Ta (110)–LiYF4 (101) (scheelite structure) interface / r²SCAN+rVV10 with HSE06 band edges / n-type Schottky barrier 3.46 eV
YCu5/AlAs (110) Schottky junction / r²SCAN with HSE06 band edges (remark: this method failed its lab check) / n-type Schottky barrier 0.65 eV / p-type Schottky barrier 1.34 eV
KNbO3–SrSnO3 heterointerface, coherently strained to (001)-oriented SrZr0.5Hf0.5O3 / a dielectric-dependent hybrid with spin–orbit coupling (remark: this method failed a lab check: barrier for electrons) / conduction band offset of SrSnO3 with respect to KNbO3 0.546 eV
Ni (001)–Li-terminated LiAlO2 (101) (γ-LiAlO2 structure) interface / r²SCAN+rVV10 / interface distance d_int 1.59 angstrom
cubic CuI (100)/ZnTe (100) interface, fit 2 / r²SCAN+rVV10 / work of separation W_sep 1.18 J/m² / smallest atom-to-atom distance between the two slabs 2.51 angstrom / interfacial dipole step Δ_dip 0.19 eV
RuAl (110)–LiCl (001) (rock salt structure) interface / r²SCAN+rVV10 with HSE06 band edges / n-type Schottky barrier 3.67 eV
GaAs–GaAs1−xSbx (x = 0.25) heterointerface, coherently strained to (110)-oriented GaAs / HSE06 with spin–orbit coupling / conduction band offset of GaAs0.75Sb0.25 with respect to GaAs 0.060 eV / valence band offset of GaAs with respect to GaAs0.75Sb0.25 -0.405 eV / calculated Eg(GaAs) 1.304 eV / calculated Eg(GaAs0.75Sb0.25) 0.959 eV
monolayer PdS2 on As(0001) / r²SCAN+rVV10 / rigid work of separation 0.287 J/m² / vertical distance between the monolayer and the surface 3.052 angstrom / work function Φ of the contact 4.549 eV / shift of the vacuum level caused by the 2D overlayer -0.012 eV
HgCdO2 (11-1)/InGaP2 (100) [zincblende (110)] interface / r²SCAN+rVV10 / ideal work of separation 1.02 J/m² / shortest nearest-neighbour distance across the interface 1.61 angstrom / interface dipole (ID) -0.44 eV
amorphous SiO2/largely crystalline HfO2 with an oxide layer whose cations are 75% Sr and 25% Ho / r²SCAN with HSE06's opening (remark: a learned potential made the glass; 4f levels left out) / calculated band gap Eg of the slab 4.780 eV
VP/GaN (000-1) Schottky junction / r2SCAN / γ_int 1.55 J/m²
In0.1875Ga0.8125As/In0.6875Ga0.3125P on In0.6875Ga0.3125P(001) / HSE06 with spin–orbit coupling / conduction band offset of In0.6875Ga0.3125P with respect to In0.1875Ga0.8125As 0.223 eV / valence band offset of In0.1875Ga0.8125As with respect to In0.6875Ga0.3125P 0.451 eV / calculated Eg(In0.1875Ga0.8125As) 0.958 eV / calculated Eg(In0.6875Ga0.3125P) 1.632 eV